compound & space group & system & method & remark & result \\
\hline
AlCo$_4$Fe$_2$Pt$_9$ & P4/mmm & (114) slab & RPBE & - & ΔE_H (RPBE) -0.45 eV; energy of adsorption of OH (GGA-RPBE) -0.02 eV; RPBE-calculated ΔE$_{ads}$(H) − ΔE$_{ads}$(OH) -0.43 eV \\
N$_6$Ta$_5$ & C2/m & slab: large & RPBE & - & ΔE_H (RPBE) -0.17 eV \\
Cd6InO8 & Fm-3m & (100) surface, slab: large & RPBE & - & ΔE_H (RPBE) -2.15 eV \\
L21 GeMnRh$_2$ & - & (110) slab & RPBE & - & ΔE_H (RPBE) -0.52 eV; ΔE_S (RPBE) -1.46 eV; hydrogen adsorption energy minus sulfur adsorption energy calculated with the RPBE functional 0.94 eV \\
Cr2MnC2 & Pnma & (001) surface & RPBE & - & ΔE_H (RPBE) -0.79 eV \\
Cu$_2$GeSiTi$_2$ & Pmn2$_1$ & (120) slab, slab: large & RPBE & - & ΔE_H (RPBE) -0.39 eV \\
In$_7$Pd$_6$Rh$_2$Zn & P4/mmm & - & RPBE & +0.08 eV on another face & ΔE_H (RPBE) -0.27 eV \\
CuOTi$_3$ & Cmcm & (130) slab & RPBE & - & ΔE_H (RPBE) -0.85 eV \\